First-principles data

r2SCAN+rVV10 predicts that AlBN2 (Cm) (at 3 GPa) has a volume per atom of 8.8 Å³ per atom.
HSE06 hybrid DFT gives RbYIn2F6 (R3) (at 3 GPa) (remark: without LO-TO splitting) a highest phonon wavenumber at q = 0 (without LO–TO splitting) of 464 cm⁻¹.
HSE06 hybrid DFT gives Mg3Ga (Pm-3m) a lowest optical phonon frequency at Γ (imaginary shown as negative) of 133.5 cm⁻¹.
r2SCAN meta-GGA gives Cs2KCo3Se6 (C2/m) a volume per atom of 23.0 Å³ per atom.
AM05 gives NiCu3 (Cmmm) a volume per atom of 10.9 Å³ per atom.
DFT-LDA predicts that Ta2Nb2V2AsP5 (Cm) (remark: doubtful: it includes the strain energy of another functional's geometry) has an enthalpy of mixing ΔH_mix from the Cm end members Ta2Nb4AsP5 and Ta2V4AsP5 of 13.95 meV/atom.
r2SCAN meta-GGA predicts that Cs2AcLaS3O (Pm) (remark: without LO-TO splitting) has a highest phonon wavenumber at q = 0 (without LO–TO splitting) of 348 cm⁻¹.
DFT-LDA predicts that PbCd4TeSe4 (Cm) has a volume per atom of 29.7 Å³ per atom.
DFT (PBEsol) gives Nb2TiAu2 (I4/mmm) (remark: without LO-TO splitting) a highest phonon wavenumber at q = 0 (without LO–TO splitting) of 269 cm⁻¹.
PET-OMat-S (machine-learned potential) gives Ba2SrRuO6 (I4/m) (remark: not the ground state; without LO-TO splitting) a highest phonon wavenumber at q = 0 (without LO–TO splitting) of 690 cm⁻¹.
DFT (PBEsol) predicts that Si2GeSn (Cm) (ε = -1.5% along [010], all other strain components zero) has a total energy per atom referenced to zero strain of 2.165 meV/atom and a σ (uniaxial, tension positive) of -1.885 GPa.
LDA+U predicts that Sc3RbCu2O6 (C2/m) (remark: doubtful: the cell and its end members may not have kept one structure) has an enthalpy of mixing ΔH_mix from the R-3m end members ScCuO2 and ScRbO2 of 138.3 meV/atom.
DFT (PBEsol) gives Mg2Cd3S2Se3 (R3m) (remark: doubtful) a static k value of 9.1.
When unstrained BeO (bromellite, P63mc) is measured, the highest zone-centre phonon is 1097 cm⁻¹ (Raman). HSE06 hybrid DFT predicts that BeO (P42/mnm) (-1% uniaxial strain along [110]) (remark: without LO-TO splitting) has a highest phonon wavenumber at q = 0 (without LO–TO splitting) of 1002 cm⁻¹.
rVV10 predicts that SbScS2Te (Cm) has a harmonic mean of the directional hole effective masses of 0.385 m₀ and a max. Γ phonon freq. (computed cell) of 298.9 cm⁻¹.
optB88-vdW predicts that ZrWSe2Te2 (P3m1) has a bulk modulus of 32 GPa.